Crystal; Space group; Case; Functional; Remark; Result
alpha-gallium mononitride; -; Mn substituting for Ga adjacent to O substituting for N, lowest formation energy configuration for each q; DFT (r2SCAN); not checked against measurements; "lowest principal value of the elastic dipole (positive if it expands the crystal) (charge +1, Fermi level at the valence band top) -4.3 eV; middle principal value of the elastic dipole (positive if it expands the crystal) (charge +1, Fermi level at the valence band top) 5.3 eV; highest principal value of the elastic dipole (positive if it expands the crystal) (charge +1, Fermi level at the valence band top) 6.6 eV"
aqueous half-reaction [WO2F2(OH)(H2O)]⁻ + H⁺ + e⁻ ⇌ [WOF2(OH)2]⁻ + H2O; -; -; ωB97M-V/SMD//B3LYP-D4 with no outer waters; "this method missed its lab check; the method's mean absolute error on like measurements is 0.49 V"; standard reduction potential vs SHE -0.44 V
bare TiN(100); -; "C atom (in C4H10N; bonded to 2 H, N and C; one of 2 alike) of the adsorbed product of the step SiH2(NEt2)2 → SiH2(NEt2)* + NEt2*, coverage 0.86 per nm²"; r2SCAN ΔSCF on r2SCAN+rVV10 geometries; "its lab check passed, but had no case like this; the program warned about the relaxation's electronic state; the product may have lower forms; the hole is probably overscreened in this small cell"; core-level C 1s binding energy (from the Fermi level, calibrated to one measured line) 286.33 eV
non-crystalline In–Ga–Zn oxide with [In]:[Ga]:[Zn] = 5:1:3; -; "O atom (bonded to 4 In; 2.78 Å from the defect) (the lower in shift of 2 such) at an O vacancy (charge 0; the missing O was bonded to 4 In; nearest metals In at 1.8 Å, In at 1.9 Å, In at 1.9 Å, In at 3.6 Å and In at 3.7 Å)"; DFT (r2SCAN); "not checked against measurements; a learned potential made the glass; with the core hole its sign may differ"; "initial-state O 1s binding-energy shift (relative to its element's mean in the defect-free film) 0.04 eV; initial-state O 1s binding-energy shift (relative to the same atom without the defect) 0.13 eV"
the aqueous cleavage of the Si-Si bond of SiF3-SiH2OH (a cluster model of silicon) by OH⁻; -; 3 further explicit waters, etchant at 1 mol/L, associative path; r2SCAN-D4/SMD//B3LYP-D4; "this method missed its lab check; the change with temperature is unreliable"; log10 of the Eyring rate per bond in s⁻¹ (80 °C, 1 mol/L of etchant) -2.3
a-InZnO (In:Zn = 2:1); -; "O atom (neighbours Zn at 1.88 Å (which has 4 O), Zn at 2.01 Å (5 O), In at 2.12 Å (6 O); 2.95 Å from the defect) at an O vacancy (charge +2; the missing O was bonded to 2 In and 1 Zn; nearest metals In at 2.1 Å, Zn at 2.4 Å, In at 3.0 Å, Zn at 3.0 Å and In at 3.2 Å)"; r2SCAN with half a core hole; "such values missed their lab check; a learned potential made the glass; includes a lasting rearrangement of the glass"; "shift of the onset of the O K-edge absorption (relative to the same atom without the defect) -0.47 eV; shift of the centroid of the O K-edge absorption (relative to the same atom without the defect) 0.00 eV"
β-phase Si₃N₄(0001) with surface densities of 6.0 nm⁻² for fluorine and 6.0 nm⁻² for NH; -; "etch step (*N)2SiF2 + Cl(g) → (*N)SiClF2 + *N• (Cl• breaking the Si-N back bond, from the Si side; once the site has reacted with 1 HF; the site also has a dative bond to *NH2), 1.50 nm^2 surface supercell"; HSE06-D3(BJ)//r2SCAN+rVV10 with a ωB97M-V cluster correction; "r2SCAN+rVV10 missed its lab check on barriers; any barrier to the etchant's arrival is left out; semilocal DFT tends to lower or remove radicals' barriers; the gas has taken charge in one state, which semilocal DFT tends to put too low; the saddle covers only a later part of the step; the saddle may be that of another motion"; "activation barrier (from the adsorbed state) 0.08 eV; overall barrier (largest rise from any state to a later one) 0.12 eV"
surface reaction HCOOH_ads → HCOO_ads + H_ads on Ru(0001) with 5.9 × 10¹⁴ cm⁻² of preadsorbed Cl; -; cell cross-section 1.02 nm^2; harmonic transition-state theory on r2SCAN+rVV10//rev-vdW-DF2; "the same calculation in rev-vdW-DF2 missed its lab check on clean surfaces' barriers; any barrier to entering the layer is left out"; log10 of the reaction probability per collision from the gas (300 °C, if the layer doesn't block it) 0.0
free-standing ZrO₂ slab (parent phase: polar orthorhombic Pca21, orientation: (100), cation layers: 6); -; polar axis ∥ c, uncapped, 1×2 cell, Zr-site Ca doping in the first subsurface cation plane, 1 Ca and 1 O vacancy per 51 Å²; r2SCAN+rVV10; "this method missed its lab check; the doped film is only metastable with the dopants in the middle; includes a rearrangement of a face with the dopants in the middle"; segregation energy from the film's middle (negative if favorable) -0.302 eV per Ca
α-cristobalite SiO₂(101) surface with 4.9 single silanol groups per nm²; -; "loss peak (mostly the O-H stretch of hydrogen-bonded OH bonded to Ge; the lower in wavenumber of 2 such) in the infrared difference spectrum (after less before, reacting groups only, field normal to the surface, 20 cm-1 line width) of the step Ge-O-H* + HfCl4 → Ge-O-HfCl3* + HCl (earlier: GeCl4 binds at O-H and loses Cl as HCl, then H2O replaces the grafted group's Cl with OH, releasing HCl (three times)), supercell cross-section 1.6 nm²"; r2SCAN+rVV10; "not checked against measurements; the product may have lower forms"; infrared intensity lost (per cell, as that of one line of the same height) 11 km/mol
ruthenium monosilicide; Pm-3m; under (110)[001] shear, all other stress components relaxed; DFT (r2SCAN); -; "volume change (at 1.4% shear strain) 0.0 %; volume change (at 3.5% shear strain) 0.1 %; volume change (at 7% shear strain) 0.4 %; volume change (at 10.5% shear strain) 0.9 %"
adsorbed HCOOH on rutile SnO₂(110) after fluorination to 4.7 terminal plus 4.7 bridging F per nm²; -; adsorbed without dissociation, 0.78/nm²; r2SCAN+rVV10; -; "deformation energy of the surface 0.89 eV; deformation energy of the adsorbate 0.21 eV; interaction energy of the deformed adsorbate and surface -1.84 eV; nonlocal dispersion term of the adsorption energy -0.23 eV; zero-point energy change on adsorption 0.06 eV; highest harmonic wavenumber of the adsorbate 3262 cm-1"